Relaxed structures from a DFT study of Ir(acac)3 adsorbed on Ir(211) precovered with 5.5 CO per nm²

They can include metastable forms and reference structures, such as a clean host or a free molecule. Learned potentials proposed many of the starting structures, and made any amorphous part.

A slab (C10Ir120O10), relaxed in rev-vdW-DF2 with the first 60 atoms held:
140
Lattice="13.643 0 0 -2.7286 13.3674 0 0 0 25" pbc="T T F"
Ir 6.822 0 6
Ir -0.273 1.337 6
Ir 6.276 2.674 6
Ir -0.819 4.01 6
Ir 5.73 5.347 6
Ir -1.364 6.684 6
Ir 5.184 8.02 6
Ir -1.91 9.357 6
Ir 4.639 10.694 6
Ir -2.456 12.031 6
Ir 2.183 0.446 6.788
Ir 8.732 1.782 6.788
Ir 1.637 3.119 6.788
Ir 8.186 4.456 6.788
Ir 1.091 5.792 6.788
Ir 7.64 7.129 6.788
Ir 0.546 8.466 6.788
Ir 7.094 9.803 6.788
Ir 0 11.139 6.788
Ir 6.549 12.476 6.788
Ir 11.187 0.891 7.575
Ir 4.093 2.228 7.575
Ir 10.642 3.565 7.575
Ir 3.547 4.901 7.575
Ir 10.096 6.238 7.575
Ir 3.002 7.575 7.575
Ir 9.55 8.912 7.575
Ir 2.456 10.248 7.575
Ir 9.004 11.585 7.575
Ir 1.91 12.922 7.575
Ir 0 0 8.363
Ir 6.549 1.337 8.363
Ir -0.546 2.674 8.363
Ir 6.003 4.01 8.363
Ir -1.091 5.347 8.363
Ir 5.457 6.684 8.363
Ir -1.637 8.02 8.363
Ir 4.912 9.357 8.363
Ir -2.183 10.694 8.363
Ir 4.366 12.031 8.363
Ir 9.004 0.446 9.151
Ir 1.91 1.782 9.151
Ir 8.459 3.119 9.151
Ir 1.364 4.456 9.151
Ir 7.913 5.792 9.151
Ir 0.819 7.129 9.151
Ir 7.367 8.466 9.151
Ir 0.273 9.803 9.151
Ir 6.822 11.139 9.151
Ir -0.273 12.476 9.151
Ir 4.366 0.891 9.938
Ir 10.914 2.228 9.938
Ir 3.82 3.565 9.938
Ir 10.369 4.901 9.938
Ir 3.274 6.238 9.938
Ir 9.823 7.575 9.938
Ir 2.729 8.912 9.938
Ir 9.277 10.248 9.938
Ir 2.183 11.585 9.938
Ir 8.732 12.922 9.938
Ir 13.345 1.332 10.707
Ir 6.253 2.67 10.706
Ir 12.796 4.007 10.712
Ir 5.708 5.345 10.707
Ir 12.249 6.684 10.723
Ir 5.16 8.021 10.713
Ir 11.712 9.354 10.714
Ir 4.617 10.693 10.722
Ir 11.175 12.025 10.704
Ir 4.066 13.357 10.712
Ir 2.154 0.431 11.471
Ir 8.703 1.775 11.468
Ir 1.608 3.114 11.456
Ir 8.161 4.454 11.467
Ir 1.066 5.798 11.466
Ir 7.613 7.128 11.474
Ir 0.521 8.472 11.489
Ir 7.067 9.805 11.489
Ir -0.025 11.12 11.494
Ir 6.528 12.456 11.489
Ir 11.191 0.882 12.264
Ir 4.107 2.231 12.266
Ir 10.651 3.577 12.281
Ir 3.557 4.902 12.268
Ir 10.105 6.24 12.319
Ir 3.012 7.595 12.284
Ir 9.556 8.91 12.281
Ir 2.433 10.243 12.317
Ir 9.004 11.583 12.267
Ir 1.916 12.909 12.281
Ir 0.012 0.008 13.103
Ir 6.555 1.341 13.103
Ir -0.537 2.679 13.118
Ir 6.01 4.014 13.102
Ir -1.084 5.345 13.117
Ir 5.46 6.683 13.105
Ir 11.992 8.005 13.086
Ir 4.898 9.339 13.088
Ir 11.437 10.703 13.076
Ir 4.344 12.047 13.094
Ir 8.957 0.457 13.768
Ir 1.872 1.785 13.767
Ir 8.433 3.112 13.786
Ir 1.322 4.441 13.766
Ir 7.875 5.785 13.784
Ir 0.802 7.102 13.784
Ir 7.343 8.45 13.786
Ir -0.301 12.494 13.786
Ir 0.183 9.786 13.993
Ir 6.718 11.131 13.977
Ir 4.261 0.927 14.537
Ir 10.832 2.163 14.534
Ir 3.185 6.164 14.54
Ir 9.212 10.275 14.546
Ir 10.309 4.877 14.593
Ir 9.752 7.569 14.598
Ir 2.708 8.886 14.597
Ir 2.153 11.603 14.596
Ir 3.814 3.565 14.664
Ir 8.765 12.94 14.66
C 6.129 11.011 15.732
C -0.389 9.659 15.752
C 11.812 1.121 15.982
C 4.711 2.259 15.996
C 4.076 5.106 16.02
C 9.686 11.627 15.977
C 10.556 4.639 16.43
C 9.848 7.883 16.436
C 3.05 8.666 16.42
C 2.377 11.946 16.418
O 5.759 10.939 16.821
O -0.725 9.582 16.852
O 12.314 1.323 17.024
O 5.229 2.279 17.05
O 10.227 11.655 17.02
O 4.519 5.282 17.093
O 3.285 8.572 17.547
O 2.556 12.129 17.545
O 10.724 4.534 17.567
O 9.93 8.04 17.578

A slab (C10Ir120O10), relaxed in rev-vdW-DF2 with the first 60 atoms held:
140
Lattice="13.643 0 0 -2.7286 13.3674 0 0 0 25" pbc="T T F"
Ir 6.822 0 6
Ir -0.273 1.337 6
Ir 6.276 2.674 6
Ir -0.819 4.01 6
Ir 5.73 5.347 6
Ir -1.364 6.684 6
Ir 5.184 8.02 6
Ir -1.91 9.357 6
Ir 4.639 10.694 6
Ir -2.456 12.031 6
Ir 2.183 0.446 6.788
Ir 8.732 1.782 6.788
Ir 1.637 3.119 6.788
Ir 8.186 4.456 6.788
Ir 1.091 5.792 6.788
Ir 7.64 7.129 6.788
Ir 0.546 8.466 6.788
Ir 7.094 9.803 6.788
Ir 0 11.139 6.788
Ir 6.549 12.476 6.788
Ir 11.187 0.891 7.575
Ir 4.093 2.228 7.575
Ir 10.642 3.565 7.575
Ir 3.547 4.901 7.575
Ir 10.096 6.238 7.575
Ir 3.002 7.575 7.575
Ir 9.55 8.912 7.575
Ir 2.456 10.248 7.575
Ir 9.004 11.585 7.575
Ir 1.91 12.922 7.575
Ir 0 0 8.363
Ir 6.549 1.337 8.363
Ir -0.546 2.674 8.363
Ir 6.003 4.01 8.363
Ir -1.091 5.347 8.363
Ir 5.457 6.684 8.363
Ir -1.637 8.02 8.363
Ir 4.912 9.357 8.363
Ir -2.183 10.694 8.363
Ir 4.366 12.031 8.363
Ir 9.004 0.446 9.151
Ir 1.91 1.782 9.151
Ir 8.459 3.119 9.151
Ir 1.364 4.456 9.151
Ir 7.913 5.792 9.151
Ir 0.819 7.129 9.151
Ir 7.367 8.466 9.151
Ir 0.273 9.803 9.151
Ir 6.822 11.139 9.151
Ir -0.273 12.476 9.151
Ir 4.366 0.891 9.938
Ir 10.914 2.228 9.938
Ir 3.82 3.565 9.938
Ir 10.369 4.901 9.938
Ir 3.274 6.238 9.938
Ir 9.823 7.575 9.938
Ir 2.729 8.912 9.938
Ir 9.277 10.248 9.938
Ir 2.183 11.585 9.938
Ir 8.732 12.922 9.938
Ir 13.347 1.332 10.706
Ir 6.252 2.672 10.707
Ir 12.802 4.008 10.71
Ir 5.703 5.344 10.721
Ir 12.252 6.683 10.721
Ir 5.154 8.02 10.723
Ir 11.705 9.356 10.725
Ir 4.621 10.692 10.722
Ir 11.166 12.022 10.717
Ir 4.069 13.356 10.71
Ir 2.153 0.435 11.464
Ir 8.7 1.77 11.462
Ir 1.611 3.12 11.458
Ir 8.164 4.458 11.458
Ir 1.074 5.797 11.471
Ir 7.62 7.133 11.471
Ir 0.524 8.47 11.488
Ir 7.07 9.807 11.491
Ir -0.022 11.117 11.487
Ir 6.529 12.457 11.487
Ir 11.195 0.89 12.264
Ir 4.105 2.229 12.266
Ir 10.652 3.569 12.265
Ir 3.555 4.903 12.307
Ir 10.105 6.237 12.31
Ir 3.002 7.583 12.316
Ir 9.543 8.919 12.312
Ir 2.44 10.247 12.312
Ir 8.994 11.586 12.312
Ir 1.913 12.919 12.266
Ir 0.006 0.008 13.11
Ir 6.556 1.343 13.116
Ir -0.536 2.674 13.124
Ir 6.011 4.014 13.118
Ir -1.085 5.344 13.115
Ir 5.465 6.68 13.119
Ir 11.996 8.005 13.09
Ir 4.902 9.34 13.092
Ir 11.446 10.708 13.091
Ir 4.349 12.044 13.085
Ir 8.972 0.469 13.774
Ir 1.883 1.774 13.772
Ir 8.431 3.105 13.773
Ir 1.324 4.444 13.777
Ir 7.873 5.781 13.778
Ir 0.787 7.103 13.784
Ir 7.334 8.442 13.785
Ir -0.307 12.498 13.774
Ir 0.186 9.787 13.991
Ir 6.735 11.126 13.99
Ir 4.269 0.876 14.493
Ir 10.818 2.214 14.492
Ir 3.773 3.524 14.585
Ir 10.316 4.86 14.588
Ir 3.198 6.209 14.6
Ir 9.743 7.548 14.601
Ir 2.71 8.901 14.601
Ir 9.262 10.238 14.598
Ir 2.153 11.622 14.595
Ir 8.709 12.962 14.589
C -0.399 9.657 15.744
C 6.16 11.031 15.748
C 11.644 0.142 16.361
C 4.131 3.103 16.369
C 10.65 4.456 16.38
C 2.934 9.092 16.443
C 9.521 10.468 16.431
C 2.368 12.14 16.374
C 3.25 6.072 16.46
C 9.806 7.437 16.462
O -0.747 9.58 16.841
O 5.82 10.981 16.849
O 11.819 0.443 17.466
O 4.371 2.892 17.481
O 10.875 4.252 17.497
O 2.546 12.43 17.481
O 3.283 5.999 17.612
O 9.848 7.378 17.614
O 3.103 9.195 17.581
O 9.719 10.596 17.563

A slab (C10Ir120O10), relaxed in rev-vdW-DF2 with the first 60 atoms held:
140
Lattice="13.643 0 0 -2.7286 13.3674 0 0 0 25" pbc="T T F"
Ir 6.822 0 6
Ir -0.273 1.337 6
Ir 6.276 2.674 6
Ir -0.819 4.01 6
Ir 5.73 5.347 6
Ir -1.364 6.684 6
Ir 5.184 8.02 6
Ir -1.91 9.357 6
Ir 4.639 10.694 6
Ir -2.456 12.031 6
Ir 2.183 0.446 6.788
Ir 8.732 1.782 6.788
Ir 1.637 3.119 6.788
Ir 8.186 4.456 6.788
Ir 1.091 5.792 6.788
Ir 7.64 7.129 6.788
Ir 0.546 8.466 6.788
Ir 7.094 9.803 6.788
Ir 0 11.139 6.788
Ir 6.549 12.476 6.788
Ir 11.187 0.891 7.575
Ir 4.093 2.228 7.575
Ir 10.642 3.565 7.575
Ir 3.547 4.901 7.575
Ir 10.096 6.238 7.575
Ir 3.002 7.575 7.575
Ir 9.55 8.912 7.575
Ir 2.456 10.248 7.575
Ir 9.004 11.585 7.575
Ir 1.91 12.922 7.575
Ir 0 0 8.363
Ir 6.549 1.337 8.363
Ir -0.546 2.674 8.363
Ir 6.003 4.01 8.363
Ir -1.091 5.347 8.363
Ir 5.457 6.684 8.363
Ir -1.637 8.02 8.363
Ir 4.912 9.357 8.363
Ir -2.183 10.694 8.363
Ir 4.366 12.031 8.363
Ir 9.004 0.446 9.151
Ir 1.91 1.782 9.151
Ir 8.459 3.119 9.151
Ir 1.364 4.456 9.151
Ir 7.913 5.792 9.151
Ir 0.819 7.129 9.151
Ir 7.367 8.466 9.151
Ir 0.273 9.803 9.151
Ir 6.822 11.139 9.151
Ir -0.273 12.476 9.151
Ir 4.366 0.891 9.938
Ir 10.914 2.228 9.938
Ir 3.82 3.565 9.938
Ir 10.369 4.901 9.938
Ir 3.274 6.238 9.938
Ir 9.823 7.575 9.938
Ir 2.729 8.912 9.938
Ir 9.277 10.248 9.938
Ir 2.183 11.585 9.938
Ir 8.732 12.922 9.938
Ir 6.798 -0.001 10.708
Ir 13.345 1.332 10.724
Ir 6.254 2.671 10.716
Ir 12.799 4.003 10.719
Ir 5.699 5.34 10.72
Ir 12.253 6.679 10.716
Ir 5.154 8.014 10.72
Ir 11.705 9.351 10.714
Ir 4.614 10.689 10.71
Ir 11.16 12.031 10.718
Ir 2.158 0.458 11.484
Ir 8.711 1.776 11.467
Ir 1.619 3.106 11.488
Ir 8.162 4.451 11.467
Ir 1.075 5.781 11.472
Ir 7.62 7.125 11.464
Ir 0.525 8.454 11.459
Ir 7.073 9.797 11.465
Ir -0.032 11.138 11.464
Ir 6.525 12.472 11.464
Ir 11.187 0.892 12.303
Ir 4.08 2.223 12.31
Ir 10.647 3.566 12.302
Ir 3.549 4.895 12.311
Ir 10.102 6.239 12.295
Ir 3.011 7.576 12.306
Ir 9.557 8.911 12.295
Ir 2.462 10.251 12.264
Ir 9.011 11.587 12.3
Ir 1.921 12.928 12.265
Ir 6.55 1.339 13.112
Ir 13.083 2.679 13.091
Ir 6.01 4.013 13.125
Ir -1.081 5.357 13.105
Ir 5.464 6.684 13.115
Ir -1.629 8.022 13.118
Ir 4.919 9.357 13.119
Ir -2.167 10.689 13.1
Ir 4.37 12.029 13.118
Ir 10.908 13.356 13.092
Ir 8.954 0.433 13.777
Ir 8.411 3.119 13.779
Ir 1.327 4.466 13.784
Ir 7.872 5.775 13.776
Ir 0.78 7.123 13.778
Ir 7.321 8.467 13.776
Ir 0.244 9.804 13.775
Ir 6.779 11.123 13.778
Ir -0.29 12.447 13.773
Ir 1.828 1.765 13.993
Ir 2.087 11.561 14.493
Ir 4.354 0.845 14.591
Ir 10.801 2.209 14.605
Ir 3.812 3.569 14.594
Ir 10.369 4.904 14.58
Ir 3.193 6.233 14.599
Ir 9.687 7.547 14.616
Ir 2.667 8.93 14.585
Ir 9.279 10.246 14.577
Ir 8.625 12.896 14.603
C 1.227 1.649 15.741
C 11.078 5.145 16.288
C 10.019 10.304 16.287
C 4.72 0.448 16.377
C 4.187 3.496 16.42
C 9.325 7.473 16.441
C 2.812 9.434 16.377
C 10.646 2.27 16.461
C 3.171 6.36 16.459
C 8.52 12.792 16.46
O 0.868 1.576 16.835
O 11.599 5.303 17.307
O 10.557 10.364 17.308
O 4.968 0.246 17.49
O 4.457 3.481 17.544
O 2.931 9.712 17.494
O 10.529 2.314 17.61
O 3.155 6.43 17.612
O 9.063 7.42 17.564
O 8.439 12.713 17.61

A slab (C25H21Ir121O16), relaxed in rev-vdW-DF2 with the first 60 atoms held:
183
Lattice="13.643 0 0 -2.7286 13.3674 0 0 0 30" pbc="T T F"
Ir 6.822 0 6
Ir -0.273 1.337 6
Ir 6.276 2.674 6
Ir -0.819 4.01 6
Ir 5.73 5.347 6
Ir -1.364 6.684 6
Ir 5.184 8.02 6
Ir -1.91 9.357 6
Ir 4.639 10.694 6
Ir -2.456 12.031 6
Ir 2.183 0.446 6.788
Ir 8.732 1.782 6.788
Ir 1.637 3.119 6.788
Ir 8.186 4.456 6.788
Ir 1.091 5.792 6.788
Ir 7.64 7.129 6.788
Ir 0.546 8.466 6.788
Ir 7.094 9.803 6.788
Ir 0 11.139 6.788
Ir 6.549 12.476 6.788
Ir 11.187 0.891 7.575
Ir 4.093 2.228 7.575
Ir 10.642 3.565 7.575
Ir 3.547 4.901 7.575
Ir 10.096 6.238 7.575
Ir 3.002 7.575 7.575
Ir 9.55 8.912 7.575
Ir 2.456 10.248 7.575
Ir 9.004 11.585 7.575
Ir 1.91 12.922 7.575
Ir 0 0 8.363
Ir 6.549 1.337 8.363
Ir -0.546 2.674 8.363
Ir 6.003 4.01 8.363
Ir -1.091 5.347 8.363
Ir 5.457 6.684 8.363
Ir -1.637 8.02 8.363
Ir 4.912 9.357 8.363
Ir -2.183 10.694 8.363
Ir 4.366 12.031 8.363
Ir 9.004 0.446 9.151
Ir 1.91 1.782 9.151
Ir 8.459 3.119 9.151
Ir 1.364 4.456 9.151
Ir 7.913 5.792 9.151
Ir 0.819 7.129 9.151
Ir 7.367 8.466 9.151
Ir 0.273 9.803 9.151
Ir 6.822 11.139 9.151
Ir -0.273 12.476 9.151
Ir 4.366 0.891 9.938
Ir 10.914 2.228 9.938
Ir 3.82 3.565 9.938
Ir 10.369 4.901 9.938
Ir 3.274 6.238 9.938
Ir 9.823 7.575 9.938
Ir 2.729 8.912 9.938
Ir 9.277 10.248 9.938
Ir 2.183 11.585 9.938
Ir 8.732 12.922 9.938
Ir 13.348 1.332 10.706
Ir 6.253 2.675 10.711
Ir 12.806 4.01 10.712
Ir 5.709 5.351 10.726
Ir 12.259 6.679 10.719
Ir 5.175 8.02 10.721
Ir 11.712 9.35 10.712
Ir 4.633 10.684 10.708
Ir 11.169 12.023 10.703
Ir 4.07 13.36 10.705
Ir 2.132 0.433 11.481
Ir 8.71 1.784 11.462
Ir 1.617 3.119 11.472
Ir 8.164 4.467 11.479
Ir 1.073 5.787 11.47
Ir 7.619 7.123 11.523
Ir 0.517 8.465 11.478
Ir 7.067 9.806 11.534
Ir -0.027 11.117 11.48
Ir 6.529 12.46 11.474
Ir 11.197 0.901 12.257
Ir 4.105 2.224 12.303
Ir 10.655 3.578 12.3
Ir 3.547 4.909 12.29
Ir 10.08 6.24 12.312
Ir 3 7.567 12.271
Ir 9.53 8.905 12.305
Ir 2.441 10.243 12.256
Ir 9.005 11.568 12.257
Ir 1.917 12.933 12.262
Ir 6.541 1.347 13.104
Ir -0.529 2.688 13.087
Ir 5.973 3.99 13.115
Ir -1.075 5.335 13.104
Ir 5.415 6.67 13.09
Ir 11.994 7.994 13.081
Ir 4.87 9.354 13.061
Ir 11.448 10.699 13.074
Ir 4.349 12.054 13.074
Ir 0.047 0.011 13.259
Ir 8.961 0.452 13.756
Ir 1.94 1.771 13.771
Ir 8.418 3.096 13.761
Ir 0.796 7.131 13.755
Ir -0.243 12.463 13.783
Ir 1.368 4.451 13.91
Ir 7.833 5.742 13.985
Ir 7.281 8.456 13.978
Ir 0.158 9.769 13.999
Ir 6.709 11.161 14.025
Ir 3.773 3.529 14.54
Ir 2.147 11.544 14.527
Ir 8.671 12.912 14.495
Ir 4.357 0.843 14.593
Ir 10.83 2.194 14.596
Ir 10.361 4.876 14.598
Ir 3.184 6.281 14.59
Ir 9.839 7.577 14.603
Ir 2.699 8.924 14.573
Ir 9.291 10.266 14.6
C 13.223 0.019 15.232
C 6.706 8.393 15.732
C -0.399 9.579 15.741
C 7.359 5.482 15.756
C 6.23 11.374 15.793
C 2.908 10.352 15.986
C 1.579 4.405 16.069
H 7.484 0.665 16.182
O 0.078 0.202 16.291
O 2.61 3.433 16.276
H -0.54 4.651 16.273
C 10.841 1.835 16.416
H 7.728 2.44 16.377
H 0.006 2.958 16.361
C 10.499 4.788 16.449
C 2.077 5.784 16.412
C 10.086 7.707 16.441
C 9.521 10.629 16.407
H 1.246 6.503 16.466
C 0.247 3.989 16.655
C 4.868 0.614 16.767
C 7.228 1.548 16.784
O 6.371 8.371 16.84
O -0.728 9.448 16.845
H 2.698 13.037 16.759
C 5.753 1.764 16.876
O 7.113 5.341 16.876
O 5.961 11.544 16.907
H -0.534 12.436 16.872
O 3.213 10.514 17.126
O 5.387 2.951 17.151
C 3.105 6.122 17.389
H 2.423 8.169 17.417
C 3.637 0.481 17.538
O 9.703 10.859 17.529
H 0.948 11.692 17.533
O 10.839 1.612 17.556
O 10.592 4.733 17.605
O 10.268 7.779 17.583
C 0.237 12.518 17.654
H 7.604 1.392 17.812
H 0.273 4.051 17.752
H 4.16 7.959 17.784
O 3.947 5.332 17.946
C 3.159 7.526 17.908
Ir 3.621 3.354 18.044
O 3.091 1.424 18.188
H -0.276 12.449 18.622
H 2.951 7.49 18.991
O 1.954 3.813 19.059
O 4.752 3.229 19.694
C 1.924 3.982 20.338
H 0.215 5.274 20.383
H -0.157 3.558 20.588
C 4.323 3.498 20.876
C 0.562 4.345 20.86
C 3.01 3.858 21.212
H 6.189 4.103 21.72
H 5.82 2.385 21.925
C 5.379 3.393 21.941
H 0.561 4.476 21.947
H 2.809 4.044 22.265
H 4.977 3.598 22.939

A slab (C25H21Ir121O16), relaxed in rev-vdW-DF2 with the first 60 atoms held:
183
Lattice="13.643 0 0 -2.7286 13.3674 0 0 0 30" pbc="T T F"
Ir 6.822 0 6
Ir -0.273 1.337 6
Ir 6.276 2.674 6
Ir -0.819 4.01 6
Ir 5.73 5.347 6
Ir -1.364 6.684 6
Ir 5.184 8.02 6
Ir -1.91 9.357 6
Ir 4.639 10.694 6
Ir -2.456 12.031 6
Ir 2.183 0.446 6.788
Ir 8.732 1.782 6.788
Ir 1.637 3.119 6.788
Ir 8.186 4.456 6.788
Ir 1.091 5.792 6.788
Ir 7.64 7.129 6.788
Ir 0.546 8.466 6.788
Ir 7.094 9.803 6.788
Ir 0 11.139 6.788
Ir 6.549 12.476 6.788
Ir 11.187 0.891 7.575
Ir 4.093 2.228 7.575
Ir 10.642 3.565 7.575
Ir 3.547 4.901 7.575
Ir 10.096 6.238 7.575
Ir 3.002 7.575 7.575
Ir 9.55 8.912 7.575
Ir 2.456 10.248 7.575
Ir 9.004 11.585 7.575
Ir 1.91 12.922 7.575
Ir 0 0 8.363
Ir 6.549 1.337 8.363
Ir -0.546 2.674 8.363
Ir 6.003 4.01 8.363
Ir -1.091 5.347 8.363
Ir 5.457 6.684 8.363
Ir -1.637 8.02 8.363
Ir 4.912 9.357 8.363
Ir -2.183 10.694 8.363
Ir 4.366 12.031 8.363
Ir 9.004 0.446 9.151
Ir 1.91 1.782 9.151
Ir 8.459 3.119 9.151
Ir 1.364 4.456 9.151
Ir 7.913 5.792 9.151
Ir 0.819 7.129 9.151
Ir 7.367 8.466 9.151
Ir 0.273 9.803 9.151
Ir 6.822 11.139 9.151
Ir -0.273 12.476 9.151
Ir 4.366 0.891 9.938
Ir 10.914 2.228 9.938
Ir 3.82 3.565 9.938
Ir 10.369 4.901 9.938
Ir 3.274 6.238 9.938
Ir 9.823 7.575 9.938
Ir 2.729 8.912 9.938
Ir 9.277 10.248 9.938
Ir 2.183 11.585 9.938
Ir 8.732 12.922 9.938
Ir 6.799 0.007 10.705
Ir 13.343 1.334 10.716
Ir 6.267 2.677 10.709
Ir 12.807 4.01 10.709
Ir 5.711 5.342 10.714
Ir 12.249 6.679 10.713
Ir 5.158 8.007 10.706
Ir 11.71 9.353 10.711
Ir 4.613 10.689 10.701
Ir 11.161 12.026 10.711
Ir 2.154 0.453 11.475
Ir 8.704 1.796 11.484
Ir 1.614 3.096 11.482
Ir 8.171 4.452 11.5
Ir 1.067 5.785 11.46
Ir 7.623 7.134 11.51
Ir 0.503 8.458 11.47
Ir 7.073 9.786 11.473
Ir -0.029 11.143 11.46
Ir 6.531 12.477 11.46
Ir 11.185 0.894 12.293
Ir 4.082 2.225 12.262
Ir 10.639 3.558 12.301
Ir 3.557 4.909 12.273
Ir 10.095 6.232 12.304
Ir 3.014 7.574 12.326
Ir 9.546 8.915 12.301
Ir 2.465 10.252 12.285
Ir 9.011 11.579 12.291
Ir 1.923 12.903 12.281
Ir 6.534 1.314 13.089
Ir 13.083 2.693 13.076
Ir 5.982 4.015 13.088
Ir -1.072 5.36 13.1
Ir 5.447 6.667 13.098
Ir 4.897 9.368 13.055
Ir -2.156 10.701 13.106
Ir 4.368 12.035 13.077
Ir 10.892 13.346 13.078
Ir -1.58 8.032 13.239
Ir 8.958 0.426 13.76
Ir 1.354 4.45 13.763
Ir 7.867 5.776 13.783
Ir 0.865 7.122 13.78
Ir 0.29 9.844 13.778
Ir 6.769 11.151 13.752
Ir -0.287 12.477 13.774
Ir 1.781 1.748 13.999
Ir 8.362 3.096 14.004
Ir 7.254 8.466 13.97
Ir 4.303 0.902 14.549
Ir 10.927 2.216 14.589
Ir 3.779 3.515 14.552
Ir 10.364 4.887 14.592
Ir 3.21 6.189 14.604
Ir 2.686 8.912 14.557
Ir 9.299 10.276 14.585
Ir 2.166 11.601 14.61
Ir 8.593 12.89 14.629
Ir 9.737 7.548 14.724
C 11.709 8.004 15.206
C 1.232 1.577 15.743
C 6.642 8.666 15.699
C 7.878 2.957 15.774
H 5.355 11.26 15.894
C 4.366 2.263 16.041
O -1.371 8.17 16.233
H 0.862 4.318 16.337
C 11.356 2.187 16.396
C 10.633 4.957 16.426
H 5.936 5.683 16.417
O 3.294 9.616 16.418
C 9.81 10.368 16.367
C 3.267 11.025 16.377
C 8.165 12.733 16.424
C 9.203 7.436 16.5
H 4.552 12.747 16.468
H -0.323 5.649 16.61
C 4.609 11.657 16.603
H -0.862 11.758 16.566
H 3.187 4.684 16.835
C 3.084 5.777 16.816
O 6.298 8.832 16.792
C 2.055 11.695 16.788
O 0.912 1.473 16.853
O 7.61 2.873 16.898
C 0.607 5.188 16.962
C 1.706 6.202 17.006
H 2.156 12.759 17.037
O 4.527 2.294 17.224
O 1.342 7.383 17.299
C 5.545 5.708 17.45
O 11.67 2.186 17.513
C 4.223 6.41 17.468
O 10.192 10.428 17.462
C 0.929 11.078 17.482
O 7.831 12.617 17.529
O 10.836 5.036 17.566
O 8.876 7.373 17.608
H 4.95 11.422 17.623
C -0.365 11.814 17.553
H 5.43 4.659 17.764
H -0.194 12.881 17.757
H 0.439 4.832 17.995
H 6.261 6.229 18.096
O 4.175 7.506 18.108
Ir 2.584 8.73 18.126
O 0.988 9.968 18.092
H -1.027 11.371 18.304
O 3.734 10.071 19.074
O 1.921 7.847 19.797
C 3.88 10.078 20.354
H 5.834 10.944 20.396
H 4.515 12.118 20.504
C 4.843 11.123 20.842
C 2.322 8.203 20.97
C 3.235 9.226 21.261
H 1.936 6.332 21.931
H 4.933 11.124 21.933
H 0.613 7.5 22.043
C 1.707 7.397 22.08
H 3.468 9.378 22.313
H 2.069 7.712 23.064
